DFT results

1. hexagonal Lu2PdSi3 (No. 194): r2SCAN average Pd 3d5/2 screening shift 0.74 eV
2. hexagonal PdSc2Si3 (No. 194): r2SCAN average Pd 3d5/2 screening shift 0.75 eV